DFT results

PBE predicts that AlGa$_{2}$InO$_{6}$ (space group Cm, monoclinic) (+1% (100) biaxial strain) has a calculated lowest direct bandgap of 2.110 eV.